Computed values

crystal; symmetry; case; method; result
hexagonal NaLuO2; #194; at a pressure of 4 GPa; HSE06; computed band gap 5.52 eV
tetragonal ruthenium monosilicide (RuSi); #129; -; r2SCAN; "density of states within about 0.2 eV of the Fermi level 0.467 states/eV per atom; mean Fermi velocity 3.782 10⁵ m/s; shear modulus (Hill average) 85.53 GPa; Young's modulus (Hill average) 226.5 GPa; elastic constant C11 295.5 GPa; elastic constant C12 231.5 GPa"
orthorhombic CdBe3SeTe3; #38; -; HSE06; computed band gap 2.66 eV
tetragonal LaScGa2; #123; ε_[001] = +0.5%, uniaxial; optB88-vdW; "density of states within about 0.2 eV of the Fermi level 0.626 states/eV per atom; mean Fermi velocity 3.660 10⁵ m/s; energy relative to the unstrained cell 0.141 meV/atom; uniaxial stress, positive in tension 0.440 GPa"